DFT results

compound & symmetry & functional & remark & result \\
\hline
Y4PO4Cl & C2/m & SevenNet-l3i5 (machine-learned potential) & - & incompressibility 79 GPa \\
cubic ZrPtGe & F-43m & r2SCAN & without LO-TO splitting & ω_max(Γ) 212 cm^-1 \\